[r2SCAN+rVV10] C₁₁H₈ClN₅O₇ in P1̄: mean net atomic charge of C from Bader analysis = 0.34 e, mean net atomic charge of H from Bader analysis = 0.28 e, mean net atomic charge of O from Bader analysis = -0.60 e, mean net atomic charge of N from Bader analysis = -0.32 e, mean net atomic charge of Cl from Bader analysis = -0.15 e
[DFT-r2SCAN] silver palladium chloride Ag₂PdCl₆ in Pnnm: mean net atomic charge of Ag from Bader analysis = 0.71 e, mean net atomic charge of Pd from Bader analysis = 1.00 e, mean net atomic charge of Cl from Bader analysis = -0.40 e
[DFT-r2SCAN] CoRh₅Ir₂ intermetallic in I4/mmm: mean net atomic charge of Co from Bader analysis = 0.47 e, mean net atomic charge of Rh from Bader analysis = -0.06 e, mean net atomic charge of Ir from Bader analysis = -0.09 e
[DFT-r2SCAN] PuSeS in P2₁/c: mean net atomic charge of Pu from Bader analysis = 1.77 e, mean net atomic charge of Se from Bader analysis = -0.53 e, mean net atomic charge of S from Bader analysis = -1.24 e
[DFT-r2SCAN] ZrRhIn in Pnma: mean net atomic charge of Zr from Bader analysis = 1.55 e, mean net atomic charge of Rh from Bader analysis = -1.55 e, mean net atomic charge of In from Bader analysis = 0.00 e
[DFT-r2SCAN] LaIrZn2 in R3m: mean net atomic charge of La from Bader analysis = 1.48 e, mean net atomic charge of Ir from Bader analysis = -1.50 e, mean net atomic charge of Zn from Bader analysis = 0.01 e
[DFT-r2SCAN] MgPtAl2 in Cmcm: mean net atomic charge of Mg from Bader analysis = 1.61 e, mean net atomic charge of Pt from Bader analysis = -4.19 e, mean net atomic charge of Al from Bader analysis = 1.29 e
[DFT-r2SCAN] Ag₅Au₂Ga₂ intermetallic in C2/m: mean net atomic charge of Ag from Bader analysis = 0.03 e, mean net atomic charge of Au from Bader analysis = -0.56 e, mean net atomic charge of Ga from Bader analysis = 0.47 e
[r2SCAN+U] lithium thallium manganese chloride LiTl₃Mn₂Cl₉ in P3̄m1: mean net atomic charge of Li from Bader analysis = 0.92 e, mean net atomic charge of Tl from Bader analysis = 0.81 e, mean net atomic charge of Mn from Bader analysis = 1.54 e, mean net atomic charge of Cl from Bader analysis = -0.71 e
[DFT-r2SCAN] Mn2RuIr9 in P4/mmm: mean net atomic charge of Mn from Bader analysis = 1.02 e, mean net atomic charge of Ru from Bader analysis = 0.42 e, mean net atomic charge of Ir from Bader analysis = -0.27 e
[r2SCAN+rVV10] spinel Er₂MgSe₄: mean net atomic charge of Er from Bader analysis = 1.91 e, mean net atomic charge of Mg from Bader analysis = 1.66 e, mean net atomic charge of Se from Bader analysis = -1.37 e
[DFT-r2SCAN] Li₂Mg₂PdAuGa₂ in P4̄m2: mean net atomic charge of Li from Bader analysis = 0.85 e, mean net atomic charge of Mg from Bader analysis = 1.55 e, mean net atomic charge of Pd from Bader analysis = -1.93 e, mean net atomic charge of Au from Bader analysis = -2.11 e, mean net atomic charge of Ga from Bader analysis = -0.38 e
[DFT-r2SCAN] Te₂SO₄F₆ in P2₁2₁2₁: mean net atomic charge of Te from Bader analysis = 2.77 e, mean net atomic charge of S from Bader analysis = 4.08 e, mean net atomic charge of O from Bader analysis = -1.38 e, mean net atomic charge of F from Bader analysis = -0.69 e
[r2SCAN+rVV10] C₁₂H₂₀O₄ in P2₁: mean net atomic charge of C from Bader analysis = 0.29 e, mean net atomic charge of H from Bader analysis = 0.05 e, mean net atomic charge of O from Bader analysis = -1.14 e
[DFT-r2SCAN] thallium barium oxide Tl₄Ba₃O₉ in R3: mean net atomic charge of Tl from Bader analysis = 1.53 e, mean net atomic charge of Ba from Bader analysis = 1.58 e, mean net atomic charge of O from Bader analysis = -1.21 e
[DFT-r2SCAN] ZrIn₂ intermetallic in I4₁/amd: mean net atomic charge of Zr from Bader analysis = 1.10 e, mean net atomic charge of In from Bader analysis = -0.55 e
[r2SCAN+rVV10] Cs3HClF in P21/m: mean net atomic charge of Cs from Bader analysis = 0.83 e, mean net atomic charge of H from Bader analysis = -0.75 e, mean net atomic charge of Cl from Bader analysis = -0.86 e, mean net atomic charge of F from Bader analysis = -0.88 e
[r2SCAN+U] gallium vanadium fluoride GaVF₄ in C2/c: mean net atomic charge of Ga from Bader analysis = 0.92 e, mean net atomic charge of V from Bader analysis = 2.13 e, mean net atomic charge of F from Bader analysis = -0.76 e
[DFT-r2SCAN] Rh₅Zn₂SiB₂ in P4/mbm: mean net atomic charge of Rh from Bader analysis = -0.45 e, mean net atomic charge of Zn from Bader analysis = 0.68 e, mean net atomic charge of Si from Bader analysis = 0.75 e, mean net atomic charge of B from Bader analysis = 0.06 e
[DFT-r2SCAN] Ti₆MoCo intermetallic in I4/mmm: mean net atomic charge of Ti from Bader analysis = 0.51 e, mean net atomic charge of Mo from Bader analysis = -1.56 e, mean net atomic charge of Co from Bader analysis = -1.51 e
[DFT-r2SCAN] sodium zirconium molybdenum oxide Na₄ZrMo₄O₁₆ in I4₁/a: mean net atomic charge of Na from Bader analysis = 0.90 e, mean net atomic charge of Zr from Bader analysis = 2.76 e, mean net atomic charge of Mo from Bader analysis = 2.74 e, mean net atomic charge of O from Bader analysis = -1.08 e
[DFT-r2SCAN] Gd3BiRu4O14 in R-3m: mean net atomic charge of Gd from Bader analysis = 2.19 e, mean net atomic charge of Bi from Bader analysis = 2.00 e, mean net atomic charge of Ru from Bader analysis = 1.89 e, mean net atomic charge of O from Bader analysis = -1.15 e
[r2SCAN+rVV10] thallium lead uranium sulfide Tl₂Pb₂US₆ in C2/m: mean net atomic charge of Tl from Bader analysis = 0.64 e, mean net atomic charge of Pb from Bader analysis = 1.09 e, mean net atomic charge of U from Bader analysis = 2.15 e, mean net atomic charge of S from Bader analysis = -0.93 e
[r2SCAN+rVV10] Be2(AsO4)(OH)·2H2O in P21/c: mean net atomic charge of Be from Bader analysis = 1.77 e, mean net atomic charge of H from Bader analysis = 0.65 e, mean net atomic charge of As from Bader analysis = 2.88 e, mean net atomic charge of O from Bader analysis = -1.38 e